Simulation summary

DD-PBE0 on HSE06 geometries run on diamond cubic silicon [Fd-3m], pair made of substitutional boron and iron at an interstitial site, charge 0, spin 3/2, about C3v symmetry, nucleus: Si with 4 Si at 2.35 to 2.36 Å, 4.54 Å from the atom with the most spin, mean of 3 alike finished: net spin on the atom (in its Voronoi cell) = 0.005 electrons
r²SCAN on HSE06 geometries run on 4H-silicon carbide, pair made of aluminum incorporated on the silicon sublattice and a carbon monovacancy, 4H polytype, charge -2, spin 1/2, on the hexagonal site of Si and the quasi-cubic site of C, about Cs symmetry, nucleus: C with 4 Si at 1.87 to 1.94 Å, 1.94 Å from the atom with the most spin, mean of 2 alike finished: net spin on the atom (in its Voronoi cell) = 0.075 electrons
r²SCAN on HSE06 geometries run on o-hafnium oxide [Pca2₁], fluorine incorporated on the oxygen sublattice, charge 0, spin 1/2, on the O site with 3 Hf at a mean 2.10 Å, about C1 symmetry, nucleus: Hf with 7 O at 2.06 to 2.25 Å, 3.16 Å from the atom with the most spin (remark: this charge is never the stable one; the electron may be partly the host's own) finished: net spin on the atom (in its Voronoi cell) = 0.213 electrons
HSE06 run on beta-silicon nitride, yttrium incorporated on the silicon sublattice, charge -2, spin 1/2, about Cs symmetry, nucleus: Y with 5 N at 2.11 to 2.75 Å, part of the defect and with the most spin (remark: this charge is never the stable one) finished: net spin on the atom (in its Voronoi cell) = 0.237 electrons, net s spin on the atom (in its PAW sphere) = 0.007 electrons, net p spin on the atom (in its PAW sphere) = 0.043 electrons, net d spin on the atom (in its PAW sphere) = 0.208 electrons, net f spin on the atom (in its PAW sphere) = 0.010 electrons
PBEsol on HSE06 geometries run on quartz (silica) [P3₂21], pair made of boron incorporated on the silicon sublattice and magnesium incorporated on the silicon sublattice, charge 0, spin 1/2, about C1 symmetry, nucleus: Si with 4 O at 1.56 to 1.64 Å, 4.0 Å from the atom with the most spin finished: net spin on the atom (in its Voronoi cell) = 0.001 electrons